Calculated properties

| formula | space group | functional | result |
|---|---|---|---|
| MgGa4Al | C2/m | r2SCAN | interband contribution to ε2 at 3 eV 8.0; interband contribution to ε2 at 5 eV 2.3 |
| C2H5ClZn | Pbca | r²SCAN+rVV10 | average Bader charge of Zn 0.95 e; average Bader charge of C -0.15 e; average Bader charge of H 0.00 e; average Bader charge of Cl -0.65 e |
| BiMnGeO5 | C2/c | r²SCAN+U | logarithmic volume derivative of the magnetic moment 0.17; inverse volume compressibility 106 GPa |
| ScHfGa4 | Immm | r2SCAN | reflectivity for light of wavelength 450 nm 55 %; reflectivity for light of wavelength 550 nm 51 %; reflectivity for light of wavelength 633 nm 53 %; reflectivity for light of wavelength 650 nm 53 % |
| AgScTe3 | P21/m | r²SCAN+rVV10 | CIELAB lightness L* 71; a* (CIELAB colour) -2; CIELAB yellow-blue coordinate b* -2; C*ab 3 |
| Ti2Rh2In3 | R-3m | r2SCAN | interband contribution to ε2 at 0.5 eV 23; interband contribution to ε2 at 0.75 eV 21; interband contribution to ε2 at 1 eV 22; interband contribution to ε2 at 1.25 eV 24; interband contribution to ε2 at 1.5 eV 32; interband contribution to ε2 at 2 eV 18 |
| Ca3Ag2Zn | Cmmm | r2SCAN | cell volume per atom 24.8 Å3/atom |
| Ti3PdO | Cmcm | r2SCAN | average Bader charge of Ti 1.20 e; average Bader charge of Pd -2.08 e; average Bader charge of O -1.53 e |
| Rb2MnSnTe4 | Fddd | r²SCAN+rVV10 | cell volume per atom 38.8 Å3/atom |
| Ag3RuO4 | P4122 | r2SCAN | largest sphere-integrated spin magnetic moment 1.45 μ_B; total energy of the lowest non-AM ordering minus that of the lowest AM ordering -3.5 meV per magnetic atom |
| C6H14N2O2Si | P-1 | r²SCAN+rVV10 | electron effective mass 2.30 m₀ |
| C2H10N2O12S4Zn3 | C2/c | r²SCAN+rVV10 shifted to the HSE06 gap | refractive index extrapolated to infinite wavelength 1.68; optical dielectric constant 2.82; n at 589 nm 1.70; long-wavelength birefringence 0.038; double refraction for 589 nm light 0.039; Abbe value 52 |